Computed values

We ran HSE06 hybrid DFT on the (11-20) surface of Zn5Te4Se (P3m1) (ending in Zn5Te4Se over Zn5Te4Se, from the bulk band edges) and found that its CBM depth below vacuum is 3.96 eV.
We ran HSE06 hybrid DFT on the H_i defect in orthorhombic LaYO3 (Pnma) (remark: further charges may be stable) and found that its (+1/−1) defect level above the top of the valence band is 3.74 eV and its (+1/−1) defect level below the bottom of the conduction band is 2.59 eV.
We ran HSE06 hybrid DFT on the Va_Te defect in orthorhombic Sc2Te3 (Fddd) (Wyck. 32h, x/a = 0.12, y/b = 0.37, z/c = 0.54) (remark: further charges may be stable) and found that its (+2/+1) defect level above the top of the valence band is 0.57 eV, its (+2/+1) defect level below the bottom of the conduction band is 0.04 eV, its (+1/0) defect level above the top of the valence band is 0.61 eV and its (+1/0) defect level below the bottom of the conduction band is 0.00 eV.
When the (3 3 1) face of antifluorite Mg2Ge (Fm-3m) (top layer Mg, then Ge, from the bulk band edges) is calculated with r2SCAN meta-GGA, the ionization energy is 3.78 eV.
When the (0001) face of stage-1 CsC8 (top layer a half layer of Cs, then 8 C) is calculated with r2SCAN meta-GGA, the surface energy γ is 0.25 J m⁻².
We ran HSE06 hybrid DFT on Pd on C's site in C (Fd-3m) and found that its (−1/−2) defect level above the top of the valence band is 4.94 eV and its (−1/−2) defect level below the bottom of the conduction band is 0.36 eV.
We ran r2SCAN+rVV10 on monoclinic LiSO3F (C2/m) and found that its basal spacing of the crystal is 4.64 Å and its shortest interlayer contact distance d_min is 2.91 Å.
We ran r2SCAN meta-GGA on the (10-10) face of trigonal Er2O2Se (P-3m1) (top layer a half layer of Se, then ErO, from the bulk band edges) (remark: 4f levels left out) and found that its ionization energy is 5.85 eV.
When a germanium-on-dysprosium antisite in Dy3CuGeSe7 (P6_3) is calculated with r2SCAN with HSE06 band edges (remark: further charges may be stable), the non-4f unpaired-electron count for net charge 0 is 1 and the non-4f unpaired-electron count for net charge -1 is 0.00.
When the (0 0 1) face of tetragonal Sr2GaNbO6 (I4/m) (top layer Sr2O2, then GaNbO4, from the bulk band edges) is calculated with HSE06 hybrid DFT, the CBM depth below vacuum is -0.01 eV.
When the (0 0 1) face of monoclinic Dy2O2(SO4) (C2/c) (top layer Dy, then O, from the bulk band edges) is calculated with r2SCAN meta-GGA (remark: 4f levels left out), the CBM depth below vacuum is -0.28 eV.
We ran r2SCAN meta-GGA on the neutral Va_Cr defect in orthorhombic Cr2NiB2 (Immm) (chromium chemical potential at its upper limit) and found that its ΔEf without atomic relaxation is 3.31 eV and its change in total magnetic moment is 2.1 Bohr magnetons.